Q: What does HSE06 hybrid DFT give for C on Ga's site with added H near the interface of Al2O3 on GaN(0001) (at a depth of 1.3 Å in GaN, measured from interface 1 between its Ga face (0001) and Al2O3) (remark: one site in one model; the passivant doesn't stay bonded at the defect; its depth differs with its charge; not checked against measurements)?
A: The passivation reaction energy relative to H2 molecules, with the Fermi level at GaN midgap (negative if exothermic) is -1.04 eV.

Task: estimate the DFT (PBEsol) result for the band of the rock of CH2 bonded to C and Si (mixed with the rock of CH3 bonded to C; rock of CH2 bonded to two C; the higher in wavenumber of 2 such; one mode per cell) at the reacting site after the step O-H* + Si(nPr)Cl3 → O-Si(nPr)Cl2* + HCl on (0001)-oriented α-Al2O3 with a hydroxylated surface (15.3 bridging OH sites/nm²) (1.4 nm² per periodic cell) (remark: such values missed their lab check in r2SCAN+rVV10; the product may have lower forms).
Answer: harmonic wavenumber 775 cm-1

Q: What does r2SCAN meta-GGA give for an In atom (bonded to 5 O; 2.61 Å from the defect) at an O vacancy (charge +2; the missing O was bonded to 3 In and 1 Ga; nearest metals In at 2.0 Å, In at 2.0 Å, Ga at 2.2 Å, In at 2.6 Å and Ga at 3.7 Å) in amorphous In-Ga oxide (In:Ga = 3:1) (remark: not checked against measurements; a learned potential made the glass; without the cell's charged background, about 0.2 eV higher per unit of positive charge; with the core hole its sign may differ)?
A: The In 1s XPS binding energy shift (initial-state approximation) referenced to the mean of all In sites in the defect-free film is 0.24 eV and the initial-state ΔBE(In 1s) vs. the same atom without the defect is 0.00 eV.

Q: What does r2SCAN ΔSCF give for an In atom (with a share of the trapped electrons; neighbours O at 2.05, 2.25 and 2.35 Å; H at 2.23 Å; nearest metal In at 2.91 Å; 1.71 Å from the defect) at an O vacancy with one H 2.6 Å away (charge -1; as H on metal; the missing O was bonded to 3 In and 1 Ga; the metals nearest to the vacant site are In at 1.7 Å, Ga at 2.2 Å, In at 2.2 Å, Ga at 2.5 Å and Ga at 3.5 Å) in amorphous In-Ga oxide (In:Ga = 2:1) (remark: not checked against measurements; a learned potential made the glass; metals trap two of the electrons, and in HSE06 such forms are almost never as stable as charge +1; without the cell's charged background, about 0.2 eV higher per unit of positive charge)?
A: The XPS chemical shift ΔE_b of the In 3d level relative to its mean in the defect-free film is -0.12 eV.

Task: estimate the HSE06 ΔSCF on r2SCAN+rVV10 geometries result for a surface N atom (bonded to H and 3 Ga; level with the adsorbate-free surface's top heavy atom) beside the adsorbed product of the step NH3 → NH2* + H* (NH3 dissociates at a bond to H) on clean GaN(10-10) (surface coverage 1.01 nm⁻²) (remark: its lab check passed, but had no case like this; the product may have lower forms).
Answer: E_B(N 1s) (adsorbate-free surface E_vac = 0, calibrated to one experimental line) 402.90 eV and ΔBE(N 1s) vs. the substrate peak 1.11 eV

Task: estimate the HSE06 on r2SCAN geometries result for an O atom (bonded to 2 Ga and 1 Zn; 3.28 Å from the defect) at an O vacancy with one H 2.6 Å away (charge -1; as H on metal; the missing O was bonded to 1 Ga and 3 Zn; the metals nearest to the vacant site are Ga at 1.5 Å, Zn at 1.7 Å, Zn at 1.8 Å, Zn at 3.0 Å and Ga at 3.3 Å) in amorphous In-Ga-Zn oxide (In:Ga:Zn = 1:3:2) (remark: such values missed their lab check; a learned potential made the glass; metals trap two of the electrons, and in HSE06 such forms are almost never as stable as charge +1).
Answer: electric quadrupole coupling constant C_Q of the O-17 nucleus 6.01 MHz

Q: What does r2SCAN+rVV10//rev-vdW-DF2 give for the reaction Hf(CpH)(NH2)Cl2* → Hf(CpH)Cl2* + NH2* on Hf/N-terminated HfN(100) (remark: this method puts whole depositions too far uphill)?
A: The ΔE of reaction with adsorbates at infinite separation is 0.49 eV.

Q: What does DFT (PBEsol) give for the band of the O-H stretch of hydrogen-bonded OH bonded to Si (one mode per cell) at the reacting site after the step B-O-H* + HfCl4 → B-O-HfCl3* + HCl (earlier: BCl3 binds at O-H and loses Cl as HCl, then H2O replaces the grafted group's Cl with OH, releasing HCl (twice)) on α-cristobalite SiO2(101) with 4.9 single silanols per nm² (1.6 nm² cell) (remark: such values missed their lab check in r2SCAN+rVV10; the product may have lower forms)?
A: The harmonic wavenumber is 3097 cm-1.

Task: estimate the LAK on r2SCAN geometries result for a Ga atom (bonded to 4 O at 1.81 to 1.92 Å) (the lower in coupling of 2 such) in a-InGaO (In:Ga = 1:2) (quenched sample no. 6, free of defects) (remark: such values missed their lab check; a learned potential made the glass).
Answer: ⁷¹Ga C_Q 19.7 MHz

Q: What does HSE06 hybrid DFT give for gallium at a substitutional site in diamond (C) (charge 0, spin 1/2, about C3v symmetry, nucleus: C with 3 C at 1.50 to 1.52 Å and 1 Ga at 1.78 Å, 2.92 Å from the atom with the most spin, mean of 3 alike)?
A: The ¹³C Fermi contact term a is 2.15 MHz, the b(¹³C) (where A∥ = a + 2b) is 4.88 MHz, the net spin within the atom's Voronoi cell is 0.035 electrons, the s-projected spin magnetization within the atom's PAW sphere is 0.001 electrons and the spin-up minus spin-down p occupation in the atom's PAW sphere is 0.024 electrons.

Q: What does r2SCAN with semicore states give for an In atom (bonded to 5 O at 2.10 to 2.17 Å) in a-InZnO (In:Zn = 5:1) (quenched sample no. 6, free of defects) (remark: such values missed their lab check, which had only other elements; a learned potential made the glass)?
A: The ¹¹⁵In quadrupolar coupling constant C_Q is 316 MHz.

Q: What does HISS + one-dimensional multiphonon theory with HSE06 coupling give for a vacancy of Sn in rutile SnO2 (P42/mnm) (net spin 1 μB at charge -1 and 2 μB at charge -2, in a metastable form at charge -1) (remark: may be a broken-symmetry spin state; one charge is never the lowest (negative U); from an extrapolated curve; other routes probably dominate; such values missed their lab check badly, and real capture can be far faster)?
A: The σ_p (direct multiphonon, 300 K, q = -2) is 3.6e-17 cm².

Task: estimate the PBE0-D3(BJ) on r2SCAN+rVV10 geometries result for the reaction Ti-O + H2 → Ti-H + H-O of one molecule with one Ti-O bond in SrTiO3 glass (one typical scissile bond of 1.99 Å, first coordination shell of the attacked Ti: 5 O, of the leaving O: 2 Ti, 2 Sr at 86°, 97° and 101° from the bond) (remark: a learned potential made the glass).
Answer: calculated HOMO–LUMO gap at Γ of the initial molecule-free cell 5.50 eV and calculated cell bandgap at the Γ point with the molecule adjacent, prior to reaction 5.45 eV

Q: What does r2SCAN meta-GGA give for HfSi2 (hafnium silicide) (Cmcm) (C49 phase (c < a < b setting), (010)[001] shear, remaining stress components relaxed to zero)?
A: The relative volume change at 19.2% shear strain is 3.9 % and the relative volume change at 21% shear strain is 4.5 %.

Q: What does r2SCAN meta-GGA give for mode I cleavage on (100) in PdSi (palladium silicide) (Pnma) (MnP-type, b < a < c, cleaved between atomic layers 0.83 Å apart, both faces Si-terminated)?
A: The cleavage stress σ at an opening of 0.15 Å (unrelaxed) is 13.4 GPa, the cleavage stress σ at an opening of 0.3 Å (unrelaxed) is 21.1 GPa, the cleavage stress σ at an opening of 0.45 Å (unrelaxed) is 24.6 GPa, the cleavage stress σ at an opening of 0.6 Å (unrelaxed) is 25.4 GPa, the cleavage stress σ at an opening of 0.8 Å (unrelaxed) is 24.0 GPa and the cleavage stress σ at an opening of 1.05 Å (unrelaxed) is 20.0 GPa.

Task: estimate the DD-PBE0 on HSE06 geometries result for Al on Ge's site next to Ga on Ge's site in rutile GeO2 (P42/mnm) (charge 0, spin 1, about Cs symmetry, nucleus: Ge with 6 O at 1.83 to 1.95 Å, 1.95 Å from the atom with the most spin).
Answer: C_Q(⁷³Ge) 21.2 MHz and net spin within the atom's Voronoi cell -0.008 electrons